Simulation summary

initially clean Al(110) surface with Br at a coverage of 1.1 × 10¹⁴ cm⁻², recoil ejection of AlBr from the surface, outward momentum normal to the surface imparted to the entire AlBr moiety, attached via 7 Al–Al bonds with its Al lying 2.32 Å beneath the topmost atom, 0.90 nm² simulation cell, 0 K | r2SCAN (remark: this method missed its lab check on differences between elements' cohesive energies) | frozen-atom removal energy (to take neutral AlBr far away with every atom frozen): 2.45 eV
hydroxyl-covered β-Ga2O3(010) slab with 5.8 terminal and 5.8 bridging OH per nm² of surface, C atom (in C4H10AlO; bonded to 3 H and Al) of the adsorbed product of the step O-H* + AlMe2(OiPr) → O-AlMe(OiPr)* + CH4, adsorbed at a surface density of 0.73 × 10¹⁴ per cm² | HSE06 ΔSCF on r2SCAN+rVV10 geometries (remark: not checked against measurements; the product may have lower forms) | core-level C 1s binding-energy shift (relative to C bonded to 3 H and Al in gaseous AlMe2(OiPr)): -1.23 eV
gallium(III) arsenide (GaAs), F replacing As (F_As), net charge +2, off-centre F in the optimised geometry | r2SCAN + T-matrix (remark: not checked against measurements; the defect's scattering is probably a little low; a charged defect's resonance can depend on the cell's size) | lowest resonant phonon-scattering frequency (sharp or broad, from the scattering phase shifts): 3.8 THz
the reaction HCOOH* → HCO* + OH* on Mo(110) precovered with 2.7 CH2CHCH2 per nm², 1.12 nm² cell | harmonic transition-state theory on RPBE//rev-vdW-DF2 | log10 of the forward rate constant in s⁻¹ (200 °C): 9.7 | log10 of the forward rate constant in s⁻¹ (300 °C): 10.4 | log10 of the forward rate constant in s⁻¹ (400 °C): 10.8
amorphous In-Ga-Zn-O (In:Ga:Zn = 2:1:3), In atom (neighbours O at 2.03, 2.05, 2.11 and 2.12 Å; nearest metal Zn at 3.15 Å; 2.53 Å from the defect) at interstitial H (charge +1; as a hydroxyl; nearest metals In at 2.5 Å, In at 2.7 Å, In at 2.8 Å, Zn at 2.9 Å and Zn at 3.1 Å) | r2SCAN (remark: such values missed their lab check, which had only other elements; a learned potential made the glass) | quadrupole coupling C_Q of ¹¹⁵In: -159 MHz | field-gradient asymmetry η: 0.63
tantalum monoarsenide (TaAs) (I41md), freestanding 1.17-nm-thick (001)-oriented thin film, 8 atomic planes, different top and bottom terminations (top: Ta), ordered array of 8.4 H adatoms per nm² on the upper surface, at 300 K, current flow in the poorer-conducting in-plane ⟨100⟩ direction | PBEsol + non-self-consistent spin-orbit coupling on rescaled r2SCAN geometries (remark: not checked against measurements) | ballistic conductance per width (Fermi level shifted by -0.2 eV): 4.38 G₀/nm | ballistic conductance per width (Fermi level shifted by -0.1 eV): 4.40 G₀/nm | ballistic conductance per width (Fermi level shifted by +0.1 eV): 3.45 G₀/nm | ballistic conductance per width (Fermi level shifted by +0.2 eV): 2.60 G₀/nm
Ru(cymene)(tmm) adsorbed on Ru(0001) precovered with 10.1 H per nm², 1.59 nm² cell, cymene: p-cymene, tmm: trimethylenemethane | rev-vdW-DF2 (remark: this method missed its lab check on clean surfaces; the search may have missed a lower arrangement of the layer) | adsorption energy (negative if bound): -1.35 eV | change in adsorption energy from the clean surface (positive if weaker): 0.45 eV
4H-carborundum (P63mc), vacancy-N pair (V_Si–N_C), at the h site of C and the k site of Si, spin moment 1 μB in charge state 0 and 2 μB in charge state -1 | DD-r2SCAN (remark: may be a broken-symmetry spin state; such values missed their lab check) | emission width at 0 K (electron capture at charge 0): 0.33 eV | emission width at 0 K (hole capture at charge -1): 0.36 eV
Hf(NEtMe)4 adsorbed on bare TiN(111), ending in Ti, undissociated, 0.68 molecules/nm² | vdW-DF2 (remark: at best metastable, as a reacted form is lower in r2SCAN+rVV10) | shortest bond from adsorbate N to surface Ti: 2.37 Å
isolated Co adatom on 2 ML of pseudomorphic Ru on Rh(111) | transition-state theory on RPBE with PBEsol's prefactor (remark: not checked against measurements; the added element's arrangement is assumed) | rate per path of hopping in the easiest direction (25 °C): 1.6e+08 s⁻¹ | rate per path of hopping in the easiest direction (100 °C): 1.2e+09 s⁻¹ | rate per path of hopping in the easiest direction (250 °C): 1.2e+10 s⁻¹ | rate per path of hopping in the easiest direction (400 °C): 4.1e+10 s⁻¹
Si2N2O, recoiling Si atom, sinoite structure, axes c < b < a, bonded to 3 N and 1 O, 200-atom cell at 0 K, kicked about 3° off [-100], 15° from pointing at a bonded neighbour, on a line that passes 0.2 Å from the Si atom 3.1 Å ahead, one trajectory after a recoil of 27.1 eV | r2SCAN molecular dynamics | closest O-Si approach in the cell: 1.17 Å | closest Si-Si approach in the cell: 2.40 Å
hexagonal lanthanum(III) oxide, O-Al pair (O_i–Al_La), charge +1, spin 1/2, about C1 symmetry, nucleus: La with 8 O at 2.31 to 2.97 Å, 2.97 Å from the atom with the most spin | DD-PBE0 on HSE06 geometries | net spin on the atom (in its Voronoi cell): -0.003 electrons
ferroelectric orthorhombic hafnium dioxide, vacancy-Ti pair (V_O–Ti_Hf), charge -2, spin 1, on the O site with 4 Hf at a mean 2.18 Å, about C1 symmetry, nucleus: Hf with 7 O at 2.05 to 2.23 Å, 3.5 Å from the atom with the most spin | r2SCAN on HSE06 geometries (remark: hardly checked against measurements for such a metal; the electron may be partly the host's own; the isotropic part lacks core polarization) | isotropic ¹⁷⁷Hf hyperfine coupling a: 5.40 MHz | axial ¹⁷⁷Hf hyperfine coupling b (A∥ = a + 2b): -0.17 MHz
amorphous indium zinc oxide with an atomic In:Zn ratio of 2:1, O atom (bonded to 4 In; 3.15 Å from the defect) at an O vacancy holding one H (charge -1; as H on metal; the missing O was bonded to 3 In; nearest metals In at 1.8 Å, In at 2.1 Å, In at 2.7 Å, In at 3.5 Å and In at 3.6 Å) | LAK on r2SCAN geometries (remark: such values missed their lab check; a learned potential made the glass; it may ionize in a larger cell; metals trap two of the electrons, and in HSE06 such forms are almost never as stable as charge +1) | quadrupole coupling C_Q of ¹⁷O: 3.14 MHz
gas-phase ligand exchange Al(CH3CH(CH3)O)(CH3)2 + Ga(CH3)3 → Al(CH3)3 + Ga(CH3CH(CH3)O)(CH3)2 | collision-limit rate theory on PW6B95-D3(BJ)//ωB97X-D3(BJ) (remark: not checked against measurements; no saddle was found, and the real rate may be far lower) | log10 of an upper bound on the rate constant in cm³ molecule⁻¹ s⁻¹ (100 °C, high-pressure limit): -17.8 | log10 of an upper bound on the rate constant in cm³ molecule⁻¹ s⁻¹ (200 °C, high-pressure limit): -16.1 | log10 of an upper bound on the rate constant in cm³ molecule⁻¹ s⁻¹ (300 °C, high-pressure limit): -14.9 | log10 of an upper bound on the rate constant in cm³ molecule⁻¹ s⁻¹ (400 °C, high-pressure limit): -14.1
a-SiO2 (4.1 OH/nm²), band of the antisymmetric Si-O stretch of O bonded to two Si (one mode per cell) at the reacting site after the step O-H* + SiMe3(OEt) → O-SiMe2(OEt)* + CH4, cell covering 1.5 square nanometres | r2SCAN+rVV10 (remark: one small patch, and a learned potential made the glass; the product may have lower forms) | mean length of the stretching bonds: 1.619 Å | Cartesian force constant between the bond's two atoms (along the bond): 26.0 eV/Å²
breaking of the Ge-O bond in a cluster model of GeO, Ge(OH)-OGeOH, on reaction with HCl in the aqueous phase, extra explicit H2O: 3, etchant: 1 mol/L, preassociated, mechanism: associative | ωB97M-V/SMD//B3LYP-D4 (remark: this method missed its lab check) | Gibbs energy barrier at 25 °C (largest rise from the reactants or any minimum reached first): 22.3 kJ/mol | log10 of the Eyring rate per bond in s⁻¹ (25 °C, 1 mol/L of preassociated etchant): 8.9
single added Ni atom in borophosphosilicate glass of composition B:P:Si = 3:2:14, averaged over cells with only the lowest-energy site of each counted | r2SCAN+rVV10 on r2SCAN geometries (remark: not checked against measurements; the glass is a bond-switching model) | transition level above valence band (+2/+1): 1.41 eV | transition level above valence band (+1/0): 3.83 eV | transition level above valence band (0/-1): 3.92 eV
diamond(111), with one H on each top C atom, after adsorbing 13.7 H per nm², simulation cell with a 0.88 nm² cross-section parallel to the surface | r2SCAN+rVV10 (remark: a rebuilt layer, which a real surface needn't reach) | mean Bader charge before the modification (lifted surface C bonded to 2 H of the added atoms): 0.02 e | mean Bader charge after the modification (lifted surface C bonded to 2 H of the added atoms): 0.06 e | mean length of the intact back bonds to C before the modification (lifted surface C bonded to 2 H of the added atoms): 1.532 Å | mean length of the intact back bonds to C after the modification (lifted surface C bonded to 2 H of the added atoms): 1.520 Å
sapphire (aluminium oxide), Zr-F pair (Zr_Al–F_O), lowest-energy configuration for each charge state | HSE06 (remark: the supercell may bias an open shell's anisotropy; not checked against measurements) | slope of the formation energy with tensile biaxial strain in the (001) plane (charge +1, Fermi level at the valence band top): -256 meV/% | slope of the formation energy with tensile strain under uniaxial stress along [100] (charge +1, Fermi level at the valence band top, minimum over orientations): -118 meV/% | slope of the formation energy with tensile strain under uniaxial stress along [100] (charge +1, Fermi level at the valence band top, maximum over orientations): -60 meV/%
aqueous-phase scission of the indium–nitrogen bond in InCl2(H2O)-NHIn(OH)2(H2O) (a molecular model for InN) by the OH⁻ ion, explicit solvation by 3 extra waters, 1 molar etchant, hydrolytic mechanism | B3LYP-D4/C-PCM (remark: this method missed its lab check; the metal has fewer neighbors than in many solids, so may react far more easily than its film; the metal may hold too few waters; ωB97M-V's barriers on metals are below measured ones; forms with a further bridge, which can be much lower, were left out) | Gibbs energy rise at 25 °C (between the two points that set ωB97M-V's barrier): 57.0 kJ/mol
O_i point defect near the interface of a-Al2O3 on a-In3GaZn2O8, depth 2.2 Å in a-Al2O3 from interface 1, q = +2: 1 Al, 1 In and 1 O neighbours, q = -2: 2 Al and 1 In neighbours | HISS (remark: one site in one model; not converged with the cell's size; the same calculation in HSE06 missed its lab check) | transition level above valence band of amorphous In3GaZn2O8 (0/-1): 2.35 eV
zirconium orthosilicate (ZrSiO4) (I41/amd), P replacing Si (P_Si), defect charge of -1 | r2SCAN | Bader charge of Zr (one atom 4.1 Å from the defect's centre): 2.69 e | Bader charge of O (mean over 2 atoms 4.6 Å from the defect's centre): -1.48 e | Bader charge of Zr (one atom 5.1 Å from the defect's centre): 2.74 e
β-Si3N4(0001) with 6.0 Si-H and 6.0 NH per nm², etch step (*N)2(*NH)SiH + H2O(g) → (*N)(*NH)SiH(OH) + *NH (H2O breaking the Si-N back bond (to *N)), 1.50 nm² cell | HSE06-D3(BJ)//r2SCAN+rVV10 | theoretical gap of the thin slab with its surface states (before the step): 4.92 eV | highest occupied level of the slab (before the step, relative to vacuum): -5.74 eV | lowest unoccupied level of the slab (before the step, relative to vacuum): -0.82 eV | theoretical gap of the thin slab with its surface states (with the products adsorbed): 4.97 eV
Ti atom inserted into amorphous LaAlO3, averaged over cells with only the lowest-energy site of each counted | r2SCAN+rVV10 on r2SCAN geometries (remark: not checked against measurements; a learned potential made the glass; charge or spin leaves the guest in some cells) | transition level above valence band (+2/+1): 3.50 eV
amorphous gallium zinc oxide with an atomic Ga:Zn ratio of 1:1, O atom (bonded to 1 Ga and 2 Zn; 3.52 Å from the defect) at interstitial H (charge +1; as a hydroxyl; nearest metals Ga at 2.4 Å, Zn at 2.6 Å, Ga at 3.2 Å, Zn at 3.4 Å and Zn at 3.6 Å) | HSE06 on r2SCAN geometries (remark: such values missed their lab check; a learned potential made the glass; includes a lasting rearrangement of the glass) | quadrupole coupling C_Q of ¹⁷O: 4.82 MHz
dicobalt hexacarbonyl tert-butylacetylene adsorbed on Si0.5Ge0.5(100), with OH on each dimer's Si and H on its Ge, on alternate sides of the row, coverage 0.41 per nm², intact | r2SCAN+rVV10 (remark: one random arrangement of the alloy) | shortest hydrogen bond (O-H···O, from the surface's H to the acceptor): 2.14 Å | largest change in Co-C bond length on adsorption: 0.013 Å
anatase TiO2(001) hydroxylated to 4.7 terminal OH groups/nm², Cl atom (in Cl5Si2; bonded to Si; one of 5 alike) of the adsorbed product of the step O-H* + Si2Cl6 → O-Si(SiCl3)Cl2* + HCl (SiCl3 = trichlorosilyl), adsorbed at a surface density of 0.78 × 10¹⁴ per cm² | r2SCAN on r2SCAN+rVV10 geometries (remark: the real surface's full reconstruction is left out; the product may have lower forms) | Bader charge of Cl (ground state): -0.73 e | Bader charge of Cl (with the core hole, counting its charge): 0.03 e | adsorbate's gain of Bader electrons with the core hole (which overstates the charge transfer): 0.09 | range of the initial-state Cl 2p3/2 shifts over the like atoms (highest less lowest): 0.23 eV
cleavage of CF2CCHCCF* into CCCHCCF2* and F* on the Al/Cu-terminated (101) surface of θ-phase CuAl2 | harmonic transition-state theory on rev-vdW-DF2 (remark: this method missed its lab check on barriers; the surface itself rearranges) | log10 of the forward rate constant in s⁻¹ (200 °C): 6.8 | log10 of the forward rate constant in s⁻¹ (300 °C): 8.0 | log10 of the forward rate constant in s⁻¹ (400 °C): 8.8 | log10 of the backward rate constant in s⁻¹ (300 °C, per site at unit coverages): -9.0 | log10 of the reaction probability per collision from the gas (300 °C): 0.0
S at the coincidence interface of Mo(110) with N-terminated WC-type TaN(0001), one solute atom per 1.05 nm², matched at 15:14 surface cells, rotated by 0.4°, TaN strained by 1.4% and -0.7% | r2SCAN (remark: not checked against measurements; an idealized interface, with no sites tried inside the TaN; the fracture surfaces are metastable; the host has moments that may be an artifact) | free-surface segregation energy from a substitutional site in bulk Mo (negative if bound) (solute on the TaN fracture surface): -2.82 eV
IrAl (Pm-3m), vacancy-mediated migration of K, substitutional on the Al site, paired with V_Al | PBEsol on r2SCAN geometries (remark: the same calculation in r2SCAN missed its lab check; may not be converged with the cell's size; an upper bound) | activation energy of diffusion at a fixed vacancy concentration: 2.52 eV
Ti(C6H6)2/SiH4/H2 thermal ALD of TiSi on the Si-terminated TiSi(210) surface (axes b < c < a), doses: 10 Pa for 2 s then 100 Pa for 10 s then 100 Pa for 10 s, with 5 s purges | a mean-field microkinetic model on rev-vdW-DF2 (worse than guessing on published processes) (remark: this model missed its lab check; the model has no sink for the precursor's carbon, so any that stays limits growth; self-limited growth, off the film's composition, with solid SiC favoured) | net Si growth per cycle (400 °C): 0.50 atoms/nm² | net Ti growth per cycle (400 °C): 0.25 atoms/nm²